* V3NiRh4 (#51): DFT-r2SCAN mean V Bader volume 9.6 Å³, mean Ni Bader volume 11.2 Å³, mean Rh Bader volume 16.2 Å³
* Au4ZnAl (#15): DFT-r2SCAN reflectance (λ = 450 nm) 73 %, reflectance (λ = 550 nm) 74 %, reflectance (λ = 633 nm) 74 %, reflectance (λ = 650 nm) 74 %
* C9H11NO6S (#2): r2SCAN+rVV10 valence-band separation E_v1 − E_v2 0.17 eV
* K4PoSe (P4/mmm): r2SCAN shifted to the HSE06 gap with spin–orbit coupling refractive index for 589 nm light polarised normal to the c axis 2.12, c-axis refractive index at 589 nm 2.19
* Rb2Ge2Se5 (#15): r2SCAN with spin–orbit coupling spin splitting ΔE_VB 0.00 meV, linear-in-k valence-band spin-splitting parameter 0.00 eV Å, conduction-electron spin splitting 0.00 meV, spin-splitting parameter α of the conduction band 0.00 eV Å
* Pd4PtBi (#12): DFT-r2SCAN nearest-neighbour spacing d(Pd–Pd) 2.82 angstrom, shortest Pd–Pt bond length 2.83 angstrom, shortest Pd–Bi bond length 2.85 angstrom
* Ag4Au4In (I4/mmm): DFT-r2SCAN resistivity × MFP, worst axis 10.7 ×10⁻¹⁶ Ω m²
* Ca3Rh2In2 (#57): DFT-r2SCAN E_f -0.58 eV per atom
* V2MnPd9 (#123): DFT-r2SCAN E_f -0.31 eV per atom
* RhSeCl (P3m1): r2SCAN+rVV10 valence-band separation E_v1 − E_v2 0.70 eV
* Pd6InAs (P4/mmm): DFT-r2SCAN As quadrupolar coupling magnitude 6.91 MHz, frequency of the uppermost As NQR line 3.45 MHz
* Li6Au5Zn (#12): DFT-r2SCAN mean net atomic charge of Li from Bader analysis 0.86 e, mean net atomic charge of Au from Bader analysis -1.00 e, mean net atomic charge of Zn from Bader analysis -0.14 e
* Y6Mg23Sb (#225): DFT-r2SCAN electronic density of states N(E_F) with SO coupling 0.62 per eV per atom
* EuGa2Te4 (#66): r2SCAN+rVV10 maximum sphere-projected spin moment 6.91 μ_B
* cubic SrMnO3: r2SCAN+U CBM effective mass 0.40 m0
* Ba2Pd4SnGe3 (#115): DFT-r2SCAN mean net atomic charge of Ba from Bader analysis 1.28 e, mean net atomic charge of Pd from Bader analysis -0.66 e, mean net atomic charge of Sn from Bader analysis 0.26 e, mean net atomic charge of Ge from Bader analysis -0.06 e
* C30H32N2 (P-1): DFT-HSE06 calculated smallest valence-to-conduction band separation at the same k-point 4.77 eV, calculated E_g (with SOC) 4.73 eV
* Sr2CoO2Cl2 (I4/mmm): r2SCAN+U m_e* in the ab plane 5.0 m0
* AgMgVO4 (I-4): r2SCAN shifted to the HSE06 gap static refractive index n(0) 1.88, ε_inf 3.54, real refractive index (589 nm) 1.94, long-wavelength Δn 0.030, refractive-index anisotropy at 589 nm 0.038, Abbe number 22
* Li4Fe2SiO7 (#2): r2SCAN+U VB1–VB2 splitting in the spin channel of the VBM 0.13 eV
* Y5AuTe4 (#87): r2SCAN+rVV10 C16 16.0 GPa
* Mg6IrIn2 (#71): DFT-r2SCAN bare intraband plasma frequency ħω_p 5.00 eV, smallest principal Drude plasma energy ħω_p 4.57 eV, lowest plasmon frequency 11.76 eV, quasi-static Q_LSPR (−ε_1/ε_2) at 633 nm 0.03, absorptance averaged over the solar spectrum in the opaque limit 35 %, visible transmittance T_vis at a film thickness of 10 nm 17 %
* SbF5 (#15): r2SCAN+rVV10 electron effective mass at 3° from [101] 0.74 m0, electron effective mass m_e* along the b direction 0.93 m0, m_e* at 21° from a 0.94 m0
* LiMn(SO4)(OH) (#14): r2SCAN+U EFG tensor eigenvalue V_zz for Li -0.077 ×10²¹ V/m², Li quadrupolar asymmetry parameter η_Q 0.40, Li quadrupolar coupling magnitude 0.074 MHz, frequency of the uppermost Li NQR line 0.038 MHz, EFG tensor eigenvalue V_zz for Mn -5.03 ×10²¹ V/m², Mn quadrupolar asymmetry parameter η_Q 0.91
* Ni7RhPt2 (#2): DFT-r2SCAN D(E_F) 0.92 per eV per atom
* VMnFe4Si2 (#166): DFT-r2SCAN site-projected magnetic moment of V -0.03 μ_B, site-projected magnetic moment of Mn 3.01 μ_B
* CsCl-type GdCd: DFT-r2SCAN spontaneous magnetization 1.73 T, P(E_F) 0.0 %
* V3RhIr2 (#123): DFT-r2SCAN volume-normalized absorption cross section of a small nanosphere in water (400–700 nm) 7.8 μm²/μm³, volume-normalized absorption cross section of a small nanosphere in water (700–1350 nm) 3.8 μm²/μm³
* ZrIBr2 (#40): r2SCAN+rVV10 hull distance 7 meV per atom, cohesive energy 4.02 eV per atom, crystal density 4.69 g/cm^3, formation energy with SOC -1.413 eV per atom
* K2CuVTe4 (#70): r2SCAN+rVV10 Cu quadrupolar coupling magnitude 4.37 MHz, frequency of the uppermost Cu NQR line 2.26 MHz, EFG tensor eigenvalue V_zz for V 0.90 ×10²¹ V/m², V quadrupolar asymmetry parameter η_Q 0.50, V quadrupolar coupling magnitude 1.13 MHz, frequency of the uppermost V NQR line 0.237 MHz
* CaIr2Al10 (#63): DFT-r2SCAN colour parameter L* 82, color coordinate a* -1, yellowness (b*) -1, CIE 1976 a,b chroma 1
* La2Ni3RuGe4 (#115): DFT-r2SCAN per-atom electron population of the occupied La(5d) states 2.2, centre of gravity of the occupied La 5d states with respect to the Fermi energy -2.91 eV, per-atom electron population of the occupied La(4f) states 0.2, centre of gravity of the occupied La 4f states with respect to the Fermi energy -1.92 eV, per-atom electron population of the occupied Ni(3d) states 8.8, centre of gravity of the occupied Ni 3d states with respect to the Fermi energy -2.10 eV